DFT results

1. Zn5STe4 [R3m], -1.2% biaxial strain in the (0001) plane: PET-OMat-S (machine-learned potential) E$_{strain}$ 2.444 meV per atom, average in-plane stress (tensile positive) -1.210 GPa